Computed values

Calculations on trigonal Pb2CaCs3Cl9 (No. 164) with r²SCAN+rVV10 yield a hull distance of 23 meV atom⁻¹, a cohesion energy of 3.60 eV/atom, a density of 3.81 g/cm^3 and an energy of formation including the spin-orbit interaction of -2.057 eV/atom. With r2SCAN, we obtain for MgIr3In2 (P4/mmm) a hyperbolic bandwidth of 0.00 eV and an interband ε_2 averaged over 800–2500 nm of 21. Calculations on triclinic C15H12N2O (No. 2) with r²SCAN+rVV10 yield an E_f of -0.04 eV/atom. Calculations on triclinic BiSbCl6 (No. 1) with r²SCAN+rVV10 yield a number of electrons in occupied 6s states per Bi atom of 1.9, an occupied Bi 6s band centre relative to the VBM of -9.27 eV, a number of electrons in occupied 6p states per Bi atom of 1.8, a number of electrons in occupied 5s states per Sb atom of 1.9, an occupied Sb 5s band centre relative to the VBM of -7.01 eV and a number of electrons in occupied 5p states per Sb atom of 2.0. With r2SCAN, we obtain for tetragonal Ag2SiAs2 (No. 122) a Si–As nearest-neighbor distance of 2.35 Å and an Ag–As nearest-neighbor distance of 2.60 Å. Calculations on rhombohedral NpHTeI (No. 160) with r²SCAN+rVV10 yield an ω_p of 1.63 eV, a root-mean-square Fermi velocity of 2.54 ×10⁵ m/s, a product of resistivity and mean free path of 49.3 ×10⁻¹⁶ Ω m², an ω_p,min of 0.81 eV, a ħω_p (max) of 1.91 eV and a product of resistivity and electron mean free path along the most favourable axis of 36.8 ×10⁻¹⁶ Ω m². With r²SCAN shifted to the HSE06 gap, we obtain for orthorhombic SrCuCmS3 (No. 63) a refractive index n along [100] at λ = 589 nm of 2.68, a n_b(589 nm) of 2.56 and an index of refraction along c at a wavelength of 589 nm of 2.69. Calculations on tetragonal Sn3AuSe4 (No. 139) with r²SCAN+rVV10 yield an Au–Se nearest-neighbor distance of 2.82 Å and a Sn–Se nearest-neighbor distance of 2.89 Å.